When tetragonal MoTa2 (space group No. 139) is calculated with r²SCAN, the volume is 17.1 Å³ per atom.